DFT results

With r2SCAN+D3(BJ), we obtain for In2SeS [Cm] (remark: doubtful: it includes the strain energy of another functional's geometry) an energy per atom referenced to the Cm-ordered phase with 39% unlike pairs of 2.099 meV per atom. With PBE0@PBE, we obtain for a 2D slab of Pt3S2Se3Te (biaxially strained in plane by -1%) a calculated E_gap of 2.49 eV. With PET-OMat-S (machine-learned potential), we obtain for KMgSb [P4/nmm] (-3% biaxial strain in the (001) plane) a strain energy per atom of 9.651 meV per atom and a mean in-plane normal stress in the tension-positive convention of -1.621 GPa. With r2SCAN, we obtain for Hg2SSe [P-4m2] (remark: without LO-TO splitting) a highest-frequency Γ mode without LO–TO splitting of 224 cm^-1.